| formula | symmetry | method | remark | ΔH_mix relative to LiNbO₂ (P63/mmc) and LiNbS₂ (P63/mmc) [meV atom⁻¹] |
|---|---|---|---|---|
| LiNbSO | C2/m | SOGGA | doubtful: it includes the strain energy of another functional's geometry | 147.9 |